- dipalladium silicide (Pd₂Si) [P-62m, no. 189], 0.2 at.% excess Si: PBEsol + transition-state theory with r²SCAN vibrations (remark: the same calculation in r2SCAN missed its lab check on diffusion in compounds; the vibrations may not be converged with the k-points; a lower path may exist; the crystal distorts easily, so it may depend on the cell; may be far off, as the crystal is nearly unstable) common logarithm of the basal-plane net-transport diffusivity (not the tracer value) of whole formula units in cm²/s at 100 °C -35.6, common logarithm of the basal-plane net-transport diffusivity (not the tracer value) of whole formula units in cm²/s at 300 °C -23.5, common logarithm of the basal-plane net-transport diffusivity (not the tracer value) of whole formula units in cm²/s at 400 °C -20.1